At the GAM level, BaSr2NiS3O (C2/c) (remark: doubtful: it includes the strain energy of another functional's geometry) shows a formation energy referenced to the C2/c phases of BaSr2NiO4 and BaSr2NiS4 of 90.77 meV per atom.